{"formula": "a (001) superlattice of anatase TiO2 and GeO2", "case": "2 and 2 cation planes in turn, stress-free", "xc": "LDA", "remark": "not checked against measurements", "energy relative to 0.5 anatase TiO2 + 0.5 rutile GeO2 [meV per formula unit]": 161.6}